{"compound": "In4AuP2", "space_group": "C2/m, #12", "method": "DFT-PBEsol", "mean density of states in a window of roughly ±0.2 eV centred on EF [states/eV per atom]": 0.345}
{"compound": "Ru3WHf2Si3", "space_group": "Amm2, #38", "method": "DFT-PBEsol", "mean density of states in a window of roughly ±0.2 eV centred on EF [states/eV per atom]": 0.564}
{"compound": "Pd3Cr", "space_group": "I4/mmm, #139", "method": "LAK", "mean density of states in a window of roughly ±0.2 eV centred on EF [states/eV per atom]": 1.188, "spin polarisation of the electronic states near the Fermi level [%]": 65.50, "max. atomic spin moment ms [Bohr magnetons]": 3.520}
{"compound": "AlSn4C2Se", "space_group": "P-6m2, #187", "method": "DFT (LDA)", "mean density of states in a window of roughly ±0.2 eV centred on EF [states/eV per atom]": 0.319}
{"compound": "antiperovskite Co3FeN", "system": "-1.2% uniaxial strain along [110]", "method": "DFT-PBEsol", "mean density of states in a window of roughly ±0.2 eV centred on EF [states/eV per atom]": 0.806, "spin polarisation of the electronic states near the Fermi level [%]": -68.26, "max. atomic spin moment ms [Bohr magnetons]": 3.032, "magnetocrystalline anisotropy K per atom (K > 0 for an easy axis) [meV/atom]": -0.005, "K_MCA (> 0 for an easy axis) [MJ/m³]": -0.075, "local orbital moment on the most magnetic species [Bohr magnetons]": 0.078}
{"compound": "Mo3Ti", "space_group": "Immm, #71", "method": "DFT (LDA)", "mean density of states in a window of roughly ±0.2 eV centred on EF [states/eV per atom]": 0.661, "average electron speed at the Fermi level [10⁵ m/s]": 5.175}
{"compound": "Ag4Au", "space_group": "I4/mmm, #139", "method": "HSE12s", "mean density of states in a window of roughly ±0.2 eV centred on EF [states/eV per atom]": 0.204}
{"compound": "Ti3Ag", "space_group": "Pm-3m", "method": "r²SCAN+rVV10", "mean density of states in a window of roughly ±0.2 eV centred on EF [states/eV per atom]": 1.710, "average electron speed at the Fermi level [10⁵ m/s]": 1.627}
{"compound": "Bi2FeScO6", "space_group": "P4/mmm", "system": "on the lattice of Bi2FeAlO6", "method": "AM05", "mean density of states in a window of roughly ±0.2 eV centred on EF [states/eV per atom]": 0.418, "spin polarisation of the electronic states near the Fermi level [%]": -77.98, "max. atomic spin moment ms [Bohr magnetons]": 1.213}
{"compound": "Sc4Ir2Mg", "space_group": "R-3m", "system": "on the lattice of Sc4Ir2Zn", "method": "DFT-r2SCAN", "mean density of states in a window of roughly ±0.2 eV centred on EF [states/eV per atom]": 0.795}
{"compound": "Cd2ZrSb", "space_group": "I-4m2, #119", "system": "on the lattice of ZrZn2Sb", "method": "DFT-HSE06", "mean density of states in a window of roughly ±0.2 eV centred on EF [states/eV per atom]": 0.289, "average electron speed at the Fermi level [10⁵ m/s]": 6.176}
{"compound": "Al2Ag5", "space_group": "I4/mmm, #139", "system": "at 7.5 GPa", "method": "DFT-PBEsol", "mean density of states in a window of roughly ±0.2 eV centred on EF [states/eV per atom]": 0.224}
{"compound": "TaZr5", "space_group": "P-62m, #189", "system": "on the lattice of Ti5Ta", "method": "r²SCAN+rVV10", "mean density of states in a window of roughly ±0.2 eV centred on EF [states/eV per atom]": 1.044}
{"compound": "Cu2Pd3Mg", "space_group": "P-3m1, #164", "system": "+3% biaxial strain in the (10-10) plane", "method": "DFT-PBEsol", "remark": "doubtful: the k-mesh, or the interpolation on it, may be too coarse", "mean density of states in a window of roughly ±0.2 eV centred on EF [states/eV per atom]": 0.227}
{"compound": "Al3GaPSb3", "space_group": "R3m, #160", "method": "DFT-PBEsol", "mean density of states in a window of roughly ±0.2 eV centred on EF [states/eV per atom]": 0.044}
{"compound": "Zr2PdMn3Al2", "space_group": "P3m1", "method": "DFT-r2SCAN", "mean density of states in a window of roughly ±0.2 eV centred on EF [states/eV per atom]": 0.443, "spin polarisation of the electronic states near the Fermi level [%]": -30.18, "max. atomic spin moment ms [Bohr magnetons]": 3.904}